DFT results

crystal & system & functional & remark & Ru-C bond length in the transition state (breaking bond) [Å] & r(C···O) of the newly forming bond in the transition structure [Å] & imaginary frequency of the transition state (magnitude, rigid slab) [cm-1] & net QTAIM charge on the adsorbate in the transition state [e] & ZPE correction to the forward barrier [eV] \\
\hline
reaction Ru(dmpd)* + O* → Ru* + CH3C(CH2)CHC(CH3)CH2O* on Ru(10-11) & dmpd: 2,4-dimethylpentadienyl & rev-vdW-DF2 & the saddle is only one stage's, and another may be higher; a much lower path may exist; DFT didn't follow the whole path & 2.17 & 2.06 & 343 & -1.00 & -0.06 \\